First-principles data

formula, symmetry, case, method, remark, highest-frequency Γ mode without LO–TO splitting [1/cm]
Cd3STe4Zn2, "Cm, no. 8", -, r2SCAN, without LO-TO splitting, 283
KTlAu4Nb2S8, Pm, -, PBEsol, without LO-TO splitting, 425
AsMgPt5, "P4/mmm, no. 123", -, MACE-MPA-0 (machine-learned potential), without LO-TO splitting, 251
BrCs2F5KMo, "I4mm, no. 107", biaxially strained by -1.5% in the (001) plane, PBEsol, without LO-TO splitting, 481
BaN2Sr4Te2, "C2/m, no. 12", -, PBEsol0, without LO-TO splitting, 461
NbTaV, "Imma, no. 74", shear strain of +4.5% between the [100] and [001] directions, PBEsol, without LO-TO splitting, 343
Ti4GaSiC2, P-6m2, -, PET-OMat-S (machine-learned potential), without LO-TO splitting, 631
Mg3VO4, P2/c, -, HSE06, without LO-TO splitting, 599
CdAs2, I4122, -1.6% uniaxial strain along [110], PBEsol, without LO-TO splitting, 254
SSnTe, "I2_12_12_1, no. 24", -, r2SCAN, without LO-TO splitting, 324
CoPt3Ni4, P4/mmm, -, HSE06, doubtful: it relaxed to a cell whose proportions differ from the given one's by over 8%; without LO-TO splitting, 343
AuBaF6Na, "C2, no. 5", -, SevenNet-0 (machine-learned potential), without LO-TO splitting, 581
Mo2RhCo, Pmmm, +3.6% uniaxial strain along [001], PBEsol, without LO-TO splitting, 206
AgCs3Te, "P6_3/m, no. 176", -, SevenNet-l3i5 (machine-learned potential), without LO-TO splitting, 158
1T-Se2Ta, "P-3m1, no. 164", uniaxially strained by -0.8% along [11-20], r2SCAN+D3(BJ), without LO-TO splitting, 270
AsCdCl6Tl, "P312, no. 149", -, r2SCAN, without LO-TO splitting, 256